| Crystal | Space group | Case | Method | E_ads(H) on an anion [eV] |
|---|---|---|---|---|
| magnesium oxide | - | (100) facet | r2SCAN+U | 2.12 |
| ilmenite-type manganese metastannate | - | (0001) facet | r2SCAN+U | 1.22 |
| lithium chromate(V) | Pmn2₁ | (010) facet | r2SCAN+U | -0.55 |
| MnCa₆O₈ | Fm3̄m | (100) facet | DFT (r2SCAN) | -0.57 |
| perovskite VSmO₃ | - | (121) facet | r2SCAN+U | -0.15 |
| double perovskite TiNiLa₂O₆ | - | (010) facet | r2SCAN+U | -0.15 |
| alpha-manganese molybdate | C2/m | (110) facet, on: anion | r2SCAN+U | 0.22 |
| pyrochlore In₂Mn₂O₇ | - | (211) facet | DFT (r2SCAN) | -2.56 |
| FeAlO3 | R-3 | (0001) surface | r2SCAN+U | -0.81 |
| Mo₂FeKO₈ | C2/c | (001) facet | r2SCAN+U | -0.06 |
| TiSc₂O₅ | Cmc2₁ | (110) facet | r2SCAN+U | 0.26 |
| V5O12 | P21/c | (010) surface | r2SCAN+U | -1.01 |
| V₂ScO₆ | Cm | (010) facet, on: anion, u: V 3 | r2SCAN+U with 3 eV on V | -1.34 |
| Y2Mo3O12 | Pba2 | (001) surface | r2SCAN+U | 0.13 |
| WLuO₄ | P2/c | (010) facet | r2SCAN+U | -0.22 |
| ZnMoO4 | P2/c | (010) surface | r2SCAN+U | -0.58 |
| β-VTeO4 | P21/c | (010) surface | r2SCAN+U | -0.15 |
| V₄Ni₂O₉ | Cc | (010) facet, on: anion, u: V 2 | r2SCAN+U with 2 eV on V | -1.29 |